First-principles data

compound, symmetry, system, method, remark, result
Pb₃SnS₄, Pm, "Cu atom occupying a Sn lattice site (Cu_{Sn}), on 1 of 4 sublattice sites", r2SCAN+rVV10, -, calculated widest gap near the Fermi level 0.293 eV; calculated gap between filled and empty levels 0.000 eV
KCr4O8, I4/m, "Fe substituting for Cr, 12.5% Fe", HSE06 hybrid DFT, -, density of states within about 0.4 eV of the Fermi level 0.004 states/eV per atom
Cd6STe5, C222, "Se substituting for Te (site 1 of 3), 1 in 20", HSE06 hybrid DFT, doubtful: it includes the strain energy of another functional's geometry, substitution energy -0.28 eV
NpAsSe, P4/nmm, "neutral Se vacancy (V_{Se}), 24 atoms per supercell", DFT (PBEsol), -, mean outward shift of the defect site's first shell of neighbours 0.019 Å; largest shift of a host atom 0.094 Å
Ba₃MgGe₂, Ibam, "(100) slab, 11.5 Å thick layer", DFT-LDA, -, calculated band gap 0.00 eV
UFe₄Sn₂, P4₂/mnm, -, r2SCAN meta-GGA, doubtful, net moment 0.98 μB/atom
Ti₂TaW₂N₅, P3m1, "S atom occupying a N lattice site (S_{N}) (next to 3 Ta and 3 Ti), on 1 of 20 sublattice sites", r2SCAN+SOC, doubtful: it includes the strain energy of another functional's geometry, substitution energy 2.30 eV
Ca2SnO4, Imma, "Pb substituting for Sn, 1 in 4", DFT (PBEsol), -, substitution energy 2.44 eV
Ta₂Co₃Au₂, R3̄m, "(0001) slab, 13.3 Å thick layer", PBEsol+SOC, -, calculated band gap 0.00 eV
Pd₅Ag, Cmmm, "(010) slab, 17.6 Å thick layer", PET-OMat-S (machine-learned potential), -, surface energy 1.49 J/m2
Sc₃RhNi₂, P4/mmm, "(110) slab, 8.9 Å thick layer", BEEF-vdW, -, density of states within about 0.2 eV of the Fermi level 0.631 states/eV per atom
CsCeCdSe₃, Cmcm, "Ba atom occupying a Cs lattice site (Ba_{Cs}), on 1 of 6 sublattice sites", DFT (PBEsol), -, lattice constant a 4.374 Å; lattice constant b 15.38 Å; lattice constant c 11.23 Å; mean distance from the doped site to its 13 nearest neighbours 3.852 Å; change in volume per atom -2.506 %
CsCuSe, Cmcm, "(100) slab, 5.4 Å thick layer", r2SCAN meta-GGA, -, surface energy 0.24 J/m2
Li₂Ba₂PSb, P6̄m2, -, r2SCAN+D4, -, hole mass (harmonic mean over directions) 0.330 m_e
In3Ga3STe5, Cm, "sheet, 1 layer", DFT-LDA, doubtful, electron affinity 4.23 eV
MgLa2Pd2, P4/mbm, "neutral Mg vacancy, 30-atom cell, from the pure elements", SG4, doubtful: it includes the strain energy of another functional's geometry, defect formation energy 1.59 eV